DFT results

compound & system & functional & remark & energetically favoured charge state with E$_{F}$ at the top of the Si$_{0.5}$Ge$_{0.5}$ valence band [e] & stable charge state for the Fermi level at the Si$_{0.5}$Ge$_{0.5}$ conduction band minimum [e] \\
\hline
Si vacancy near the SiO$_{2}$/relaxed Si$_{0.5}$Ge$_{0.5}$(001) interface & 1.8 Å into the Si0.5Ge0.5 from interface 2, at a site bonded to 1 Ge + 1 O + 2 Si & HISS & one site in one model; shallow levels aren't counted; the defect moves or rebonds away from this site; includes a wider rearrangement of the stack & 1 & -2 \\